layered hexagonal MgMoN<sub>2</sub>, W on the Mo site (W<sub>Mo</sub>), 1 of 8 replaced
functional: HSE
remark: doubtful: it includes the strain energy of another functional's geometry
substitutional energy: -0.07 eV

Ca2Rh3Zn [R-3m], Li substituting for Zn, 1 in 4
functional: LDA
remark: doubtful: it includes the strain energy of another functional's geometry
substitutional energy: 0.89 eV